First-principles data

- WMoSeTe2S [No. 156], (0001) in-plane biaxial strain of +1.5%, no out-of-plane cell relaxation: r²SCAN calculated band gap 0.4 eV